rev-vdW-DF2 gives Ag in place of one Mo atom 4.1 Å below the Si-terminated Mo3Si(110) surface a height h of Ag above the top atoms of the bare surface of -4.08 angstrom, a distance of Ag from the ideal lattice position of 0.08 angstrom, a shortest d(Ag–Mo) of 2.57 angstrom, a shortest d(Ag–Si) of 2.71 angstrom, an Ag Bader charge of -0.38 e and a largest shift in a host atom's position of 0.16 angstrom.
RPBE predicts that the P_Ti substitutional defect at the (131) twin boundary in C54-type TiSi2 (0.73 nm² of boundary area per solute atom, cell axes in order of increasing length a, b, c) (remark: not checked against measurements) has a change in ideal work of separation per segregant atom, Rice-Wang thermodynamic model, segregant at its most favourable site on either fracture surface (negative if embrittling) of -1.94 eV.